Calculated properties

ωB97M-V//r2SCAN+rVV10 run on hydroxylated monoclinic HfO2(-111) with 2.3 terminal and 2.3 bridging OH/nm², reaction O-H* + FeCp2 → O-Fe(C5H5)* + CpH (first ligand exchange), 1.31 nm² simulation cell (remark: r2SCAN+rVV10 missed its lab check on barriers; a spin crossing wasn't calculated; its electronic state is in doubt; the path was followed in a higher electronic state) finished: activation energy from the adsorbed state = 2.04 eV, transition state energy with respect to the isolated reactants = 1.15 eV, reverse reaction barrier relative to the adsorbed product state = 0.49 eV, overall kinetic barrier for reaction and desorption (largest cumulative climb between any state and a later one) = 2.04 eV
r2SCAN+rVV10 run on H-terminated Ge(001)-(2×1), reaction GeH3(g) + H* → GeH4(g) (abstraction by a radical) at a surface Ge atom, 2.56 nm² simulation cell (remark: this method missed its lab check on barriers; no saddle was found; the barrier from the intact adsorbed state is unknown) finished: E_act, measured from the start of the reaction coordinate = 0.00 eV, overall kinetic barrier for reaction and desorption (largest cumulative climb between any state and a later one) = 0.23 eV
HSE06-D3(BJ)//r2SCAN+rVV10 run on low-cristobalite SiO2(101) carrying 4.9 single (Q³) SiOH groups per 100 Å², reaction Ta-O-H* + SiH(NMe2)3 → Ta-O-SiH(NMe2)2* + HNMe2 (next cycle's ligand exchange; following O-H* + TaCl5 → O-TaCl4* + HCl and then O-TaCl4* + H2O → O-TaCl3(OH)* + HCl and then O-TaCl3(OH)* + H2O → O-TaCl2(OH)2* + HCl and then O-TaCl2(OH)2* + H2O → O-TaCl(OH)3* + HCl and then O-TaCl(OH)3* + H2O → O-Ta(OH)4* + HCl; the grafted Ta is bonded to one O and one OH of the surface), computational cell spanning 1.63 nm^2 (remark: r2SCAN+rVV10 missed its lab check on barriers; a barrierless path may exist; a higher saddle may lie on the way; the saddle covers only a later part of the step) finished: activation energy from the adsorbed state = 0.44 eV, ETS relative to the separated reactants = -0.88 eV, overall kinetic barrier (largest E_later − E_earlier over all pairs of states, counting desorption) = 0.44 eV
rev-vdW-DF2//r2SCAN+rVV10 run on Si(100)-(2×1), with one H on each dimer atom, reaction Si-H* + Cu(hfac)2 → Si-Cu(hfac)* + Hhfac (ligand exchange on a hydrogen-ended surface), 1.18 nm² cell (remark: not checked against measurements; crowded by its periodic images) finished: activation energy from the adsorbed state = 1.00 eV, transition state energy with respect to the isolated reactants = 0.27 eV, reverse reaction barrier relative to the adsorbed product state = 0.66 eV
HSE06-D3(BJ)//r2SCAN+rVV10 run on bare β-phase Si3N4 (0001) surface, reaction WF5* → WF4* + F* (further dissociation; following WF6 → WF5* + F*; the grafted W is bonded to three N of the surface), 1.50 nm² simulation cell (remark: not checked against measurements; the starting surface has a lower form) finished: Ea = 0.75 eV, activation energy for the back reaction = 2.82 eV
HSE06-D3(BJ)//r2SCAN+rVV10 with a ωB97M-V cluster correction run on Si0.5Ge0.5(100)-(2×1):H (one H per dimer atom), etch step (*Ge)(*Si)(*SiH)GeF + HF(g) + H2O(g) → (*Ge)(*SiH)GeF2 + *SiH + H2O(g) (HF breaking the Ge-Si back bond, with H2O as the proton's relay), reacting Ge (pre-reaction bonds Ge–F 1.77, Ge–Si 2.40/2.47, Ge–Ge 2.44 Å), 2.40 Å bond broken, 1.22 nm² slab cell (remark: r2SCAN+rVV10 missed its lab check on barriers; one random arrangement of the alloy) finished: activation energy from the adsorbed state = 2.04 eV, barrier height relative to the separated reactants = 1.09 eV, activation energy of the reverse reaction starting from the adsorbed products = 1.61 eV
rev-vdW-DF2//r2SCAN+rVV10 run on otherwise clean GaAs(001)-β2(2×4), reaction SiH3* → SiH2* + H* (decomposition of an adsorbed fragment; the group's H moves to a surface As atom that is three or more bonds from its site, and its Si atom bonds to a surface Ga atom that is two bonds from its site) at a threefold atom at the trench's edge and the dimer atom that it bears (Ga-SiH3 and As-H), 2.55 nm² cell (remark: r2SCAN+rVV10 missed its lab check on barriers) finished: Ea = 1.63 eV, activation energy for the back reaction = 0.68 eV